DFT results

Task: estimate the r2SCAN result for hexagonal Pt2Si3 (P63/mmc, hexagonal) (uniaxial [11-20] strain of +1%).
Answer: reflectivity R(λ = 589 nm) 44.52 %, refractive index n (λ = 589 nm) 2.693, imaginary refractive index (589 nm) 2.404 and imaginary refractive index (193 nm) 1.883